DFT results

r2SCAN gives substitutional Ag on the Mo site in amorphous MoN (average over sites) (remark: not checked against measurements; a learned potential made the glass; some hops end in hardly any well; some hops differ from the host atom's; only 1 site gave a value; sites were chosen for an easy hop of the host's atom) an activation energy offset from molybdenum self-diffusion by vacancy hopping (migration energy difference minus vacancy binding energy) of -2.52 eV.